Calculated properties

Calculations on neutral sulfur on the tellurium site (site 1 of 3) in a sheet of Bi1 S3 Sb3 Te3 (20-atom cell) with LAK (remark: doubtful) yield an E_vac − E_CBM of 4.68 eV.

With r2SCAN, we obtain for orthorhombic palladium disulfide (remark: doubtful: it includes the strain energy of another functional's geometry) an enthalpy of formation of -0.36 eV/atom. Experimentally, it has a formation enthalpy of -78.211 kJ/mol (298 K).

Calculations on a (110) slab of zinc blende ZnS (11.4 Å film) with PBE0@PBE yield a calculated energy gap of 4.28 eV. When bulk ZnS (sphalerite, F-43m) is measured, the band gap is 3.54 eV (298 K).

With PET-OMat-S (machine-learned potential), we obtain for Ba2ZnAsBi (Ima2) a volume of 35.3 A^3/atom.

Calculations on a (010) slab of O5 Ta1 V1 (P2₁/m) (5.6 Å film) with r2SCAN+rVV10 yield an E_vac − E_VBM of 7.24 eV.

With PBE, we obtain for the (110) surface of diamond-cubic Ge (Fd-3m) (4.0 Å film, hydrogen-capped) an E_vac − E_CBM of 3.24 eV.

With PBEsol, we obtain for Cs2 F6 Ga1 Li1 (P3̄m1) an enthalpy of formation of -2.85 eV/atom.

Calculations on ZrGeO₄ (zirconium germanate) (I4₁/a) with HSE06 yield a calculated minimum direct band gap of 5.846 eV.

With r2SCAN+D3(BJ), we obtain for Bi3 Sb1 Te6 (Pm) an average spacing between adjacent layers of 10.45 Å.

With r2SCAN, we obtain for the (10-10) surface of MgYTl (P-62m) (6.5 Å film) a workfunction of 3.26 eV.

Calculations on a (101) slab of β-copper(I) tetraiodomercurate(II) (10.8 Å film) with MACE-MPA-0 (machine-learned potential) yield a surface energy γ of 0.06 J m⁻².

With HSE06@PBE, we obtain for Ge2 S3 Sn2 Te1 (Pm) a calculated energy gap of 0.76 eV.